HSE06 on r2SCAN geometries gives an O atom (bonded to 1 In, 1 Ga and 1 Zn; 3.21 Å from the defect) at interstitial H (charge +1; as a hydroxyl; nearest metals Ga at 2.5 Å, In at 2.7 Å, Zn at 2.8 Å, Ga at 3.1 Å and In at 3.1 Å) in a-In–Ga–Zn–O with cation ratio In:Ga:Zn = 3:2:1 (remark: such values missed their lab check; a learned potential made the glass; includes a lasting rearrangement of the glass) an oxygen-17 quadrupolar coupling C_Q of 6.31 MHz.
DFT (PBEsol) gives the band of the antisymmetric C-H stretch of CH3 bonded to N (the higher in wavenumber of 2 such; 6 modes per cell) at the reacting site after the step La-O-H* + Hf(NMe2)4 → La-O-Hf(NMe2)3* + HNMe2 (earlier: LaCp3 binds at O-H and loses Cp as CpH, then H2O replaces the grafted group's Cp with OH, releasing CpH (twice)) on α-cristobalite SiO2(101) with 4.9 single silanols per nm² (1.6 nm² cell) (remark: another conformer than in r2SCAN+rVV10; other bonds also changed, which the equation doesn't show; the product may have lower forms) an average length of the bonds undergoing the stretching vibration of 1.106 Å.